DFT results

## amorphous-phase InGaZnO₄, O atom (bonded to 2 Ga and 1 Zn; 3.42 Å from the defect) at interstitial H (charge +1; as a hydroxyl; nearest metals Ga at 2.6 Å, In at 2.6 Å, Zn at 2.6 Å, Zn at 2.9 Å and Ga at 3.2 Å)
HSE06 on r2SCAN geometries results
remark: such values missed their lab check; a learned potential made the glass; includes a lasting rearrangement of the glass
¹⁷O quadrupolar coupling constant C_Q: 5.25 MHz